We ran EAM (force field) on Ni$_{3}$Al$_{4}$ (C2/m, no. 12) (-2.4% uniaxial strain along [100]) and found that its strain-induced change in total energy is 3.053 meV per atom and its uniaxial stress (+ tensile, − compressive) is -2.737 GPa. We ran SevenNet-0 (machine-learned potential) on ordered TaGa$_{0.5}$Al$_{0.5}$ (Pmmm, no. 47) (-1.5% biaxial strain in the (001) plane) (remark: doubtful: it relaxed to a cell whose proportions differ from the given one's by over 8%) and found that its strain-induced change in total energy is 2.133 meV per atom and its average in-plane normal stress (+ tensile, − compressive) is -1.130 GPa. When CdZnSi$_{2}$O$_{6}$ (R3, no. 146) (+1.5% biaxial strain in the (0001) plane) is calculated with DFT (r2SCAN), the strain-induced change in total energy is 6.517 meV per atom and the average in-plane normal stress (+ tensile, − compressive) is 7.297 GPa. We ran PET-OMat-S (machine-learned potential) on Ta$_{3}$CN$_{2}$ (Amm2, no. 38) (+2.4% uniaxial strain along [100], other dimensions held) and found that its strain-induced change in total energy is 13.00 meV per atom and its uniaxial stress (+ tensile, − compressive) is 14.32 GPa. When Ge$_{3}$Si$_{8}$C (Cm, no. 8) (-3% uniaxial strain along [100]) is calculated with PET-OMAD-S (machine-learned potential), the strain-induced change in total energy is 4.786 meV per atom and the uniaxial stress (+ tensile, − compressive) is -2.557 GPa. When zinc-blende SiGe (F-43m) (+5.4% shear strain between [110] and [001]) is calculated with GFN1-xTB (tight binding), the strain-induced change in total energy is 10.31 meV per atom and the stress in shear is 2.608 GPa. We ran DFT-PBE on rhombohedral Sb (-3% biaxial strain in the (10-10) plane) and found that its strain-induced change in total energy is 10.57 meV per atom and its average in-plane normal stress (+ tensile, − compressive) is -1.936 GPa. We ran DFT-PBE on WTeO$_{6}$ (R$\bar{3}$, no. 148) (+3% biaxial strain in the (0001) plane, other dimensions held) and found that its strain-induced change in total energy is 7.877 meV per atom and its average in-plane normal stress (+ tensile, − compressive) is 3.678 GPa. We ran PET-OMat-S+D3(BJ) (machine-learned potential) on Hf$_{2}$ZrTiS$_{8}$ (P2/m, no. 10) (+1.5% uniaxial strain along [010]) and found that its strain-induced change in total energy is 1.845 meV per atom and its uniaxial stress (+ tensile, − compressive) is 1.895 GPa. We ran GFN1-xTB (tight binding) on Si$_{5}$C$_{3}$ (Cm, no. 8) (-0.8% biaxial strain in the (001) plane) and found that its strain-induced change in total energy is 1.602 meV per atom and its average in-plane normal stress (+ tensile, − compressive) is -2.222 GPa. When ZrSe$_{3}$ (P2$_{1}$/m, no. 11) (+2% uniaxial strain along [010], other dimensions held) is calculated with r2SCAN+D3(BJ), the strain-induced change in total energy is 3.720 meV per atom and the uniaxial stress (+ tensile, − compressive) is 2.510 GPa. When CdHgS2 (P3m1) (-0.75% biaxial strain in the (0001) plane) is calculated with DFT-PBEsol, the strain-induced change in total energy is 0.971 meV per atom and the average in-plane normal stress (+ tensile, − compressive) is -0.720 GPa. We ran GFN1-xTB (tight binding) on Ga$_{4}$Al$_{2}$P$_{3}$As$_{3}$ (Cm, no. 8) (+1% uniaxial strain along [010]) and found that its strain-induced change in total energy is 0.632 meV per atom and its uniaxial stress (+ tensile, − compressive) is 0.904 GPa. We ran SevenNet-0 (machine-learned potential) on CoNiGeSi (Pmn2$_{1}$, no. 31) (+2.4% uniaxial strain along [010]) and found that its strain-induced change in total energy is 0.980 meV per atom and its uniaxial stress (+ tensile, − compressive) is 0.945 GPa. We ran SevenNet-0 (machine-learned potential) on Ta2NbN3 (Cm) (-2% biaxial strain in the (001) plane) and found that its strain-induced change in total energy is 15.09 meV per atom and its average in-plane normal stress (+ tensile, − compressive) is -11.30 GPa. When ordered Sn$_{0.75}$Si$_{0.25}$O$_{2}$ (R$\bar{3}$, no. 148) (+3% biaxial strain in the (10-10) plane) is calculated with rigid-ion Morse (force field), the strain-induced change in total energy is 22.69 meV per atom and the average in-plane normal stress (+ tensile, − compressive) is 11.01 GPa.